With r2SCAN, we obtain for Mn2FeB2 [P4/mbm] a d_NN(B–B) of 1.81 Å, a Fe–B nearest-neighbor distance of 2.20 Å and a Mn–B nearest-neighbor distance of 2.20 Å.
With r2SCAN, we obtain for CaTaRh [P4/nmm] a formation energy from the elements of -0.33 eV per atom.
With r2SCAN, we obtain for tetragonal Fe4Co4Ni5 [I4/m, no. 87] a B_0 of 202 GPa.
With r²SCAN+U, we obtain for monoclinic Ba2WF8 [C2/m, no. 12] a m_e* (DOS) of 11 m_e, an electron effective density of states (Nc) at room temperature of 9e+20 cm^-3, an energy offset of the next same-spin conduction band of 1.99 eV, a separation between E_c↑ and E_c↓ of 0.97 eV, a m_h of 19 m_e and a m_h* (DOS) of 11 m_e.
Calculations on monoclinic BiFeO3 [Pm, no. 6] with r²SCAN+U shifted to the HSE06 gap yield a direct absorption edge (α = 1 μm⁻¹) of 3.66 eV, a theoretical blueshift of the absorption onset from the bandgap of 0.57 eV, a direct absorption edge (α = 10 μm⁻¹) of 3.93 eV, a direct absorption coefficient at 589 nm of 0.00 per μm and an ideal solar conversion efficiency of a 0.5 micron thick PV cell without phonon-assisted absorption of 0.6 %.
With r²SCAN+rVV10, we obtain for tetragonal K5AgO2Te [P4/mmm, no. 123] a formation energy from the elements of -1.16 eV per atom.
Calculations on hexagonal LiCe4OS6 [P63mc, no. 186] with r2SCAN yield a magnetic moment per atom of 0.25 Bohr magnetons per atom.
Calculations on La4Au [I4/mmm] with r2SCAN yield an average La Bader charge of 0.42 e and an average Au Bader charge of -1.66 e.